* polar orthorhombic (Pca21) Hf0.5Zr0.5O2 with Ti on 12.5% of the cation sites, (111) film at 0% biaxial strain, one quasi-random Hf14Zr14Ti4O64 cell, uniform polarization reversal with the polar and spacer layers swapping roles: r2SCAN+rVV10 (remark: not checked against measurements; another path to the same state is lower) transition-state energy for polarization switching, relative to the initial polar state 57.3 meV per formula unit